{"formula": "NbMo₂SiC₄", "sg": "P3m1", "xc": "HSE", "K_0 [GPa]": 229}
{"formula": "Ti₂Ni₂Si", "sg": "Immm", "xc": "GGA-PBEsol", "D(E) averaged from about 0.2 eV below to about 0.2 eV above E_F [states/eV per atom]": 0.987, "Hill shear modulus [GPa]": 60.75, "Young's modulus (Voigt–Reuss–Hill average) [GPa]": 164.0, "direction-averaged ω_p [eV]": 3.824, "direction-averaged resistivity scaling figure of merit (ρ_0λ) [10⁻¹⁶ Ω m²]": 9.859, "Poisson's ratio (Voigt–Reuss–Hill average)": 0.349}